Calculated properties

SiO2/GaN stack with interfaces on the polar GaN faces, N atom (bonded to 1 Si at 1.77 Å and 3 Ga at 1.93 to 2.00 Å; bonded to the added Si; 1.6 Å into the GaN from the interface at the Ga face (0001) of GaN) at a Ga dangling bond (backed by three N) with Si in place of the Ga (charge +1; spin moment 1 μB; 0.9 Å into the GaN from the interface at the Ga face (0001) of GaN) in a stack by PBEsol ΔSCF on HSE06 geometries (remark: atoms' shifts narrowly missed their lab check; one small model of the interface) → nitrogen 1s chemical shift excluding final-state screening, referred to the average photoemission line inside the GaN without the defect 0.39 eV, final-state shift ΔE_fin(N 1s) relative to the defect-free GaN interior mean 0.17 eV
theta-aluminum(III) oxide, migration of the S interstitial, path: the lowest for long-range travel along one line, charge 0 by r²SCAN (remark: it may have changed its form; not checked against measurements) → activation energy for migration under -2% biaxial strain in the (001) plane 0.052 eV
the aqueous equilibrium [Y(H2O)8]³⁺ + C2H6O7P2²⁻ ⇌ [Y(C2H6O7P2)(H2O)7]⁺ + H2O, ligand, in any protonation state: 1-hydroxyethane-1,1-diphosphonate by PBE0-D3(BJ)/SMD//B3LYP-D4 with no outer waters (remark: the same calculation in ωB97M-V/SMD missed its lab check; the method's mean absolute error on like measurements is 10.0 log units) → log10 K_assoc at T = 25 °C 15.3
HfO2 (Pca21), Sr on Hf's site next to Ta on Hf's site, charge 0, spin 1/2, about C1 symmetry, nucleus: O with 1 O at 2.08 Å and 4 Hf at 2.19 to 2.31 Å, 2.08 Å from the atom with the most spin by HSE (remark: this charge is never the stable one; the electron may be partly the host's own) → isotropic hyperfine interaction with the oxygen-17 nucleus -74.7 MHz, anisotropic ¹⁷O hyperfine coupling constant b (A∥ = a + 2b) -58.5 MHz, ¹⁷O quadrupolar coupling constant CQ -5.41 MHz, η_EFG 0.31, N↑ − N↓ in the atom's Voronoi cell 0.353 electrons, s contribution to the site's PAW-sphere spin magnetisation 0.011 electrons
bromine-terminated silicon (111) with one Si-Br bond per top-layer atom, etch step (*Si)3SiBr + HF(g) → (*Si)2SiBrF + *SiH (HF breaking the Si-Si back bond), 1.15 nm² cell by r2SCAN+rVV10 (remark: not checked against measurements; other bonds change too; the product probably lies well above its usual form) → product energy minus the sum of the isolated reactant energies 0.83 eV
Zn substituting for Si at the (131) twin boundary in C54 TiSi2, 1.37 solute atoms per nm², with a the shortest axis and c the longest by GGA-PBEsol (remark: not checked against measurements) → segregation energy relative to the equivalent site in bulk TiSi2 (negative if bound), most stable site -0.51 eV
monoclinic gallium sesquioxide, C interstitial defect, charge +4, no free-carrier scattering, averaged over directions by r2SCAN + T-matrix and Boltzmann transport (remark: this method missed its lab check on dopants that give free carriers; the defect's scattering is probably a little low) → lattice contribution to the thermal conductivity at 300 K with 1 × 10¹⁷ defects per cm³ 18.7 W/(m·K), lattice thermal conductivity at 300 K for a defect concentration of 1 × 10¹⁸ cm⁻³ 18.4 W/(m·K), κL at 300 K with 1 × 10¹⁹ defects/cm³ 16.3 W/(m·K), 300 K lattice thermal conductivity at a defect density of 1E20 cm-3 9.48 W/(m·K), lattice thermal conductivity at 300 K for a defect concentration of 1 × 10²¹ cm⁻³ 3.52 W/(m·K)
amorphous In-Zn oxide (In:Zn = 5:1), O atom (bonded to 2 In and 1 Zn; to 2 In and 2 Zn without the defect; 3.21 Å from the defect) at an O vacancy holding two H (charge +2; as one H on metal and a hydroxyl; the missing O was bonded to 2 In and 1 Zn; nearest metals Zn at 1.8 Å, In at 2.2 Å, In at 2.5 Å, In at 3.4 Å and In at 3.4 Å) by r²SCAN (remark: such values missed their lab check; a learned potential made the glass) → ¹⁷O quadrupolar coupling constant C_Q -2.97 MHz, quadrupolar asymmetry 0.71
SiH2I on Si-terminated tetragonal MoSi2(112) with 2.4 (CH3)3CN nm⁻² preadsorbed, 1.65 nm² cell by rev-vdW-DF2 (remark: this method missed its lab check on clean surfaces) → E_form (ref. SiH4(g), HI(g), H2(g)) -1.37 eV
decomposition of AlH(CH3)2* to AlH(CH3)* + CH3* on CH3-covered Al/Ni-terminated NiAl(110) at 7.5 CH3/nm², 0.94 nm² cell by r2SCAN+rVV10//rev-vdW-DF2 (remark: the same calculation in rev-vdW-DF2 missed its lab check on clean surfaces' barriers; the layer rearranges into a lower form than its reference; the barrier may be far too high, as the path may not begin at the reactant's lowest pose; counts from the reactant's rearranged layer; the top may be too high, as its layer is in a higher form than the reactant's) → activation barrier for the back reaction starting from separately adsorbed products 1.22 eV
zinc-blende ZnSe (F-43m), In on Zn's site next to a vacancy of Se, charge +1 by r²SCAN (remark: such values missed their lab check, which had only other elements) → initial-state EB(defective) − EB(pristine) for Zn 2p, averaged over 2 atoms 3.1 Å from the defect center 0.77 eV, Zn 2p initial-state CLS (binding-energy scale, perfect-crystal reference) of one atom at a distance of 3.2 Å from the defect centre 0.79 eV, initial-state EB(defective) − EB(pristine) for Se 3d, averaged over 3 atoms 3.3 Å from the defect center 0.14 eV, initial-state EB(defective) − EB(pristine) for Se 3d, averaged over 6 atoms 4.1 Å from the defect center 0.44 eV, initial-state EB(defective) − EB(pristine) for Se 3d, averaged over 3 atoms 4.6 Å from the defect center 0.49 eV
O-site N near the a-Al2O3/a-InGa3Zn2O8 interface, 5.2 Å into the amorphous Al2O3 from interface 1, at a site bonded to 4 Al, Fermi level at the VBM of amorphous InGa3Zn2O8, against N2 molecules and O2 molecules by HISS (remark: one site in one model; includes a wider rearrangement of the stack; not checked against measurements) → formation energy of the defect with charge q = +3 -1.79 eV, formation energy of the defect with charge q = +2 0.73 eV
reaction Ti(CH3)Cl3* → TiCl3* + CH3* on Al-terminated γ-TiAl(110) precovered with 3.7 CH3CH(CH2)CH3 per nm², 1.37 nm² cell by optB88-vdW//rev-vdW-DF2 (remark: the same calculation in rev-vdW-DF2 missed its lab check on clean surfaces' barriers; the saddle has no imaginary mode on a rigid slab; the layer rearranges into a higher form than its reference, and a lower one may exist; may include a further rebuilding of the surface) → transition-state destabilisation relative to the clean surface, both energies referenced to the gas (positive = less stable) 1.74 eV
gaseous SbCl2(NEt2), name: dichloro(diethylamido)antimony by ωB97M-V//ωB97X-D3(BJ) (remark: not checked against measurements) → IP_vert 8.52 eV, AEA 1.50 eV, negative-ion vertical detachment energy 3.10 eV
In-site-doped InP (F-43m) with 6.1×10²⁰ Pb atoms per cm³ (3.12% of that sublattice), periodic array of neutral dopants, at the undoped r2SCAN+rVV10 lattice by r²SCAN (remark: not checked against measurements) → mean lattice strain Δa/a on cell relaxation 0.246 %, linear lattice strain per unit dopant concentration 4.01 Å^3, calculated Eg(strained) − Eg(unstrained) for the dopant-induced lattice strain alone -0.043 eV
bare AlN(10-10), reaction SiH3(NiPr2) → SiH3* + NiPr2* (dissociative adsorption), 0.93 nm² cell by transition-state theory on HSE06-D3(BJ)//r2SCAN+rVV10 (remark: r2SCAN+rVV10 missed its lab check on barriers; a barrierless path may exist; a lower path may exist) → log10 of the rate coefficient in s⁻¹ for crossing the barrier out of the adsorbed state at 100 °C 5.0, log10 of the rate coefficient in s⁻¹ for crossing the barrier out of the adsorbed state at 200 °C 6.6, log10 of the rate coefficient in s⁻¹ for crossing the barrier out of the adsorbed state at 300 °C 7.6, log10 of the rate coefficient in s⁻¹ for crossing the barrier out of the adsorbed state at 400 °C 8.3